{"compound": "As2Se3", "space_group": "C2/m", "system": "neutral Se vacancy (site 1 of 3), 30-atom cell", "method": "r2SCAN+D3(BJ)", "avg. 1NN radial relaxation around the defect (+ outward, − inward) [Å]": -0.160, "displacement d_max of the most displaced host atom [Å]": 0.630}
{"compound": "Ag2ClBr", "space_group": "R-3m", "system": "neutral Br vacancy, under -1.5% of biaxial strain in the (0001) plane ({111} on the underlying cubic axes), 28-atom cell", "method": "PBE", "avg. 1NN radial relaxation around the defect (+ outward, − inward) [Å]": 0.489, "displacement d_max of the most displaced host atom [Å]": 0.629}
{"compound": "ordered W0.5Mo0.5SSe", "space_group": "P3m1, no. 156", "system": "neutral sulfur vacancy (next to 3 W), under -1.5% of biaxial strain in the (0001) plane, 24-atom cell", "method": "rVV10", "avg. 1NN radial relaxation around the defect (+ outward, − inward) [Å]": -0.060, "displacement d_max of the most displaced host atom [Å]": 0.071}
{"compound": "ordered Mg2Zr0.5Ti0.5O4", "space_group": "C2/m, no. 12", "system": "neutral magnesium vacancy (6-fold site), 28-atom cell", "method": "PBEsol", "avg. 1NN radial relaxation around the defect (+ outward, − inward) [Å]": 0.200, "displacement d_max of the most displaced host atom [Å]": 0.341}